Calculated properties

Boltzmann equation in PBEsol predicts that Al2SiTe in I-42d (temperature: 300) has an average lattice thermal conductivity at 300 K from the Boltzmann transport equation (PBEsol) of 13.50 W/m·K, a smallest eigenvalue of κ_lat (PBEsol, phonon BTE, T = 300 K) of 11.99 W/m·K, a lattice thermal conductivity anisotropy κ_max/κ_min at 300 K (PBEsol, BTE) of 1.19, a PBEsol-BTE average phonon linewidth normalized by frequency at 300 K of 0.87 % and a ratio of off-diagonal to total phonon thermal conductivity at 300 K in a PBEsol BTE calculation of 0.81 %.
Boltzmann equation in PBEsol gives Sm2SiO4Se in Pbcm, no. 57 (temperature: 300) an average lattice thermal conductivity at 300 K from the Boltzmann transport equation (PBEsol) of 2.54 W/m·K, a smallest eigenvalue of κ_lat (PBEsol, phonon BTE, T = 300 K) of 2.05 W/m·K, a lattice thermal conductivity anisotropy κ_max/κ_min at 300 K (PBEsol, BTE) of 1.60, a PBEsol-BTE average phonon linewidth normalized by frequency at 300 K of 1.76 % and a ratio of off-diagonal to total phonon thermal conductivity at 300 K in a PBEsol BTE calculation of 10.21 %.